DFT results

When Mo2Ta5 [I4/mmm] is calculated with DFT-PBEsol (remark: without LO-TO splitting), the top zone-centre optical mode is 234 cm^-1.